First-principles data

We ran r2SCAN meta-GGA on monoclinic Fe2SnF6 [C2/m] and found that its largest spin moment on one atom is 3.627 μB. When the (0 1 0) face of orthorhombic LiCNS [Pnma] (9.1 Å film) is calculated with HSE06 hybrid DFT, the calculated smallest direct gap is 5.137 eV. We ran r2SCAN meta-GGA on Pb replacing vanadium in corundum-type V2O3 [R-3c] (1 in 16) and found that its density of states within about 0.4 eV of the Fermi level is 0.411 states/eV per atom, its spin polarisation near the Fermi level is 99.54 % and its largest spin moment on one atom is 1.725 μB. We ran DFT-LDA on the (1 0 0) face of monoclinic NiAuSn6 [C2/m] (9.4 Å film) and found that its work function is 4.30 eV. We ran PET-OMat-S (machine-learned potential) on Fe8Co2Si [C2/m] and found that its bulk modulus is 161 GPa. When Bi replacing Cd (site 5 of 7) in rhombohedral Cd7Se6Te [R3m] (1 in 21) is calculated with r2SCAN+D3(BJ)-ATM (remark: doubtful: it includes the strain energy of another functional's geometry), the substitution energy is 2.24 eV. When rhombohedral Sr2Ca2Pt2Pd [R3m] is calculated with PET-OMat-S (machine-learned potential), the transverse speed of sound in a polycrystal is 1.661 km/s and the elastic Debye temperature is 185.0 K. We ran r2SCAN meta-GGA on monoclinic Ag5Cu6Al [Cm] and found that its lattice constant a is 13.79 Å, its lattice constant b is 2.781 Å and its lattice constant c is 10.21 Å. We ran DFT (PBEsol) on Co replacing Zn in ZnO (1 in 24) and found that its substitution energy is 1.97 eV. We ran HSE06 hybrid DFT on the (0 1 0) face of monoclinic Cs2SrZn2Se4 [C2/m] (4.2 Å film) and found that its calculated smallest direct gap is 2.708 eV. When the (0 1 0) face of monoclinic Pb4SnSe4Te [Cm] (8.7 Å film) is calculated with DFT-LDA, the electron affinity is 3.91 eV. We ran HISS on a neutral In vacancy defect in orthorhombic IrIn2O6 [Pnnm] (36-atom cell) (remark: doubtful: the run may have ended in a false, metastable or unconverged electronic or spin state) and found that its density of states within about 0.4 eV of the Fermi level is 0.087 states/eV per atom. When the (101) surface of Zr2TiGa2 [P4/mbm] (5.0 Å film) is calculated with PET-OMat-S (machine-learned potential), the surface energy is 1.73 J/m². We ran DFT (PBEsol) on neutral interstitial O in tetragonal ZrPd14Au [P4/mmm] (32-atom cell, from the pure elements) and found that its formation energy is 0.38 eV. We ran HSE06 hybrid DFT on monoclinic TiCo6Si5 [P2/m] and found that its density of states within about 0.4 eV of the Fermi level is 0.194 states/eV per atom, its spin polarisation near the Fermi level is 56.54 % and its largest spin moment on one atom is 1.191 μB. We ran r2SCAN meta-GGA on a neutral native C interstitial in tetragonal MgLa2CoC [P4/mmm] (30-atom cell) and found that its largest shift of a host atom is 0.876 Å. We ran DFT (PBEsol) on the (001) surface of W2Cr [Cmcm] (4.3 Å film) and found that its work function is 4.70 eV. When orthorhombic LaIrPtGa2 [Cmme] is calculated with MS-B86bl, the density of states within about 0.4 eV of the Fermi level is 0.494 states/eV per atom. We ran r2SCAN-L on tetragonal CaRh2GaGe [P4/nmm] and found that its density of states within about 0.2 eV of the Fermi level is 0.401 states/eV per atom. We ran r2SCAN meta-GGA on a neutral H interstitial in HfZn8 [I4/mmm] (27-atom cell) and found that its largest shift of a host atom is 0.279 Å. We ran HSE12 on hexagonal RbCaCO3F [P-6m2] and found that its calculated band gap is 6.60 eV. When Mg replacing In in monoclinic Cu4In [C2/c] (1 in 6) is calculated with DFT (PBEsol), the density of states within about 0.4 eV of the Fermi level is 0.296 states/eV per atom. When a neutral Sn-on-Te antisite (next to 1 Sn and 2 Zr) in orthorhombic ZrSnTe4 [Imma] (24-atom cell, from the pure elements) is calculated with DFT-LDA (remark: doubtful: it includes the strain energy of another functional's geometry), the formation energy is 0.33 eV. We ran r2SCAN meta-GGA on monoclinic Cu2AgTaSSe3 [Cm] and found that its mean electron effective mass is 1.08 electron masses. We ran r2SCAN meta-GGA on the (10-10) face of trigonal NbW2 [P-3m1] (15.6 Å film) and found that its density of states within about 0.2 eV of the Fermi level is 0.648 states/eV per atom. We ran SCAN+rVV10 on RaCoO6At [P312] (remark: doubtful) and found that its hole mass (harmonic mean over directions) is 5.619 m_e. When In replacing Al (next to 1 N) in rhombohedral Al8C3N4 [R-3m] (1 in 24) is calculated with HISS, the density of states within about 0.4 eV of the Fermi level is 0.067 states/eV per atom. We ran HSE06 hybrid DFT on the (1 1 0) face of tetragonal PtPd5Ag4 [P4/mmm] (7.9 Å film) and found that its work function is 4.82 eV. We ran HSE06 hybrid DFT on Sc replacing Ti in tetragonal Mg2TiGa [P4/mmm] (1 in 8) and found that its density of states within about 0.4 eV of the Fermi level is 0.418 states/eV per atom. When a neutral Zn interstitial in Hg3Zn3Se4Te2 [Cm] (36-atom cell) is calculated with HSE06 hybrid DFT, the calculated widest gap near the Fermi level is 0.471 eV and the calculated gap between filled and empty levels is 0.471 eV. When the (0 1 0) face of orthorhombic Ir2S3 [Pbcn] (9.0 Å film) is calculated with r2SCAN meta-GGA, the mean distance to the nearest neighbour is 2.295 Å, the distance between the film's outermost nuclei is 8.461 Å and the shortest distance between two atoms is 2.244 Å. We ran OFR2 on the (1 0 0) face of orthorhombic IrPdGe2 [Pmn21] (5.4 Å film) (remark: doubtful: it includes the strain energy of another functional's geometry) and found that its surface energy is 1.59 J/m².